crystal & space group & theory & isochoric heat capacity (50 K) [J/(mol K)] & isochoric heat capacity (100 K) [J/(mol K)] & isochoric heat capacity (200 K) [J/(mol K)] & isochoric heat capacity (298 K) [J/(mol K)] & isochoric heat capacity (600 K) [J/(mol K)] & isochoric heat capacity (1000 K) [J/(mol K)] \\
\hline
HgAsP & C2 & r²SCAN+rVV10 & 33.6 & 50.7 & 65.1 & 69.9 & 73.5 & 74.4 \\